DFT results

## monoclinic Ge1 Pd1 S3 (space group C2/m, monoclinic), at 600 K
r2SCAN+rVV10 results
median speed (heat carriers along the best direction): 2.8 km/s
median lifetime (heat carriers along the best direction): 9.7 ps